Calculated properties

At the DFT-HSE06 level, yttrium at the hafnium position paired with yttrium at the hafnium position in tetragonal HfSiO₄ [I4₁/amd, #141] (charge 0, spin 1, about C2h symmetry, nucleus: O with 1 Si at 1.60 Å and 2 Hf at 2.13 to 2.29 Å, 2.67 Å from the atom with the most spin, mean of 4 alike) (remark: the sign means little, as η is near 1) shows a ¹⁷O CQ of 2.55 MHz and an electric field gradient asymmetry parameter of 0.97.